Crystal	Symmetry	Method	Enthalpy of formation [eV per atom]
orthorhombic Al₃Pt₄Sr₂	Cmce	r2SCAN meta-GGA	-1.0
monoclinic CdO₆PuSr₂	P2₁/c	r²SCAN+U	-2.7
cubic CuF₆K₂Tl	Fm3̄m	r2SCAN meta-GGA	-2.3
YMg5Au2	Immm	r2SCAN meta-GGA	-0.5
trigonal AcHfO₆U	P3̄1c	r²SCAN+U	-3.7
monoclinic Cs₂Se₅	C2/m	r²SCAN+rVV10	-0.7
tetragonal Fe₄GaRh₂Si	P4̄m2	r2SCAN meta-GGA	-0.3
orthorhombic Al₃FeV₁₂	Pmmm	r2SCAN meta-GGA	-0.2